PtCu3 in #221, platinum-site sodium, x_Na = 12.5%; r2SCAN meta-GGA; a-axis length: 3.697 angstrom; mean dopant-site bond length (CN = 12): 2.650 angstrom; relative change in mean atomic volume: 0.654 %
VWRu(100) slab in #129, d_slab = 7.6 Å; rev-vdW-DF2 (remark: doubtful: it includes the strain energy of another functional's geometry); surface energy: 3.36 J/m2